Simulation summary

Formula  Space group  System  Functional  Remark  Result
gaseous Ru(acac)(cod)  -  name: (acetylacetonato)(1,5-cyclooctadiene)ruthenium  binary-encounter-Bethe (BEB) theory on Hartree-Fock orbitals with an ωB97M-V threshold  not checked against measurements; Hartree-Fock's electronic state may differ from DFT's  total electron-impact ionization cross section at 50 eV 35.9 Å²; total electron-impact ionization cross section at 70 eV 38.5 Å²; total electron-impact ionization cross section at 100 eV 37.9 Å²; total electron-impact ionization cross section at 200 eV 30.7 Å²; total electron-impact ionization cross section at 500 eV 18.2 Å²; total electron-impact ionization cross section at 1000 eV 11.1 Å²
3C-SiC  F-43m  vanadium (V, which isn't a vacancy) on Si's site  DD-RSH-CAM  a lower state may be missing; this method missed its lab check on levels  zero phonon line (hole capture at charge 0) 1.10 eV; relaxation energy (hole capture at charge 0) 0.36 eV; mean phonon energy (hole capture at charge 0) 92 meV; lower bound on the Huang Rhys factor (hole capture at charge 0) 3.9; classical barrier to nonradiative capture (hole capture at charge 0) 0.38 eV; emission peak if radiative (hole capture at charge 0) 0.74 eV
gas-phase reaction Mo(OiPr)5 → Mo(OiPr)4 + OiPr  -  -  PBE0-D3(BJ)  not checked against measurements; a ground state's spin is unsure  bond dissociation enthalpy at 298 K 299.1 kJ/mol; reaction entropy at 298 K and 1 bar 208 J/(mol K)
CuAu-I AlAs₂Ga  -  iridium replacing aluminum, ordered alloy  r²SCAN with HSE06 band edges  -  highest stable charge 2 e